Simulation summary

PET-OMat-S (machine-learned potential) predicts that a nanosheet of lead sulphide (PbS) has a mean in-plane Young's modulus of the sheet of 18.64 N/m. LDA predicts that a nanosheet of GeBi2SeTe3 has a mean in-plane Young's modulus of the sheet of 92.43 N/m. SevenNet-0 (machine-learned potential) gives a nanosheet of AsTaSe4 (remark: doubtful) a mean in-plane Young's modulus of the sheet of 25.56 N/m. MACE-MPA-0 (machine-learned potential) gives a nanosheet of ordered GaSe0.5S0.5 a mean in-plane Young's modulus of the sheet of 66.88 N/m. PBE predicts that a nanosheet of molybdenum(IV) selenide (MoSe2) has a mean in-plane Young's modulus of the sheet of 103.9 N/m. PBE predicts that a nanosheet of molybdenum(IV) oxide (MoO2) has a mean in-plane Young's modulus of the sheet of 202.0 N/m. PET-OMAD-S (machine-learned potential) predicts that a nanosheet of BiSbTe3 has a mean in-plane Young's modulus of the sheet of 39.74 N/m. PBEsol predicts that a nanosheet of zirconium(IV) selenide (ZrSe2) has a mean in-plane Young's modulus of the sheet of 64.71 N/m. PBEsol predicts that a nanosheet of antimony(III) selenide (Sb2Se3) has a mean in-plane Young's modulus of the sheet of 67.76 N/m. GFN1-xTB (tight binding) gives a nanosheet of elemental silicon (Si) a mean in-plane Young's modulus of the sheet of 56.93 N/m. PBEsol gives a nanosheet of MoSeTe a mean in-plane Young's modulus of the sheet of 100.8 N/m. LDA predicts that a sheet of Ge2Bi2S5 has a mean in-plane Young's modulus of the sheet of 144.2 N/m. revPBE gives a nanosheet of molybdenum(IV) telluride (MoTe2) a mean in-plane Young's modulus of the sheet of 76.97 N/m. rev-vdW-DF2 predicts that a nanosheet of tungsten telluride (WTe2) has a mean in-plane Young's modulus of the sheet of 89.19 N/m. LDA gives a nanosheet of zirconium(IV) sulfide (ZrS2) a mean in-plane Young's modulus of the sheet of 78.51 N/m. PBEsol gives a sheet of ZrSSe a mean in-plane Young's modulus of the sheet of 69.42 N/m. SevenNet-l3i5 (machine-learned potential) gives a nanosheet of NbSSe a mean in-plane Young's modulus of the sheet of 61.14 N/m. PBEsol gives a nanosheet of cadmium(II) fluoride (CdF2) a mean in-plane Young's modulus of the sheet of 39.09 N/m. PBE predicts that a nanosheet of platinum(IV) sulfide (PtS2) has a mean in-plane Young's modulus of the sheet of 84.05 N/m. MACE-MPA-0 (machine-learned potential) gives a nanosheet of CdGeCl6 a mean in-plane Young's modulus of the sheet of 15.31 N/m. rev-vdW-DF2 predicts that a nanosheet of SnSiCS has a mean in-plane Young's modulus of the sheet of 64.40 N/m. PBEsol predicts that a nanosheet of indium(II) selenide (InSe) has a mean in-plane Young's modulus of the sheet of 50.75 N/m. PBE gives a nanosheet of tin(IV) sulfide (SnS2) a mean in-plane Young's modulus of the sheet of 65.43 N/m. PBE predicts that a nanosheet of GeSb2Se4 has a mean in-plane Young's modulus of the sheet of 77.09 N/m.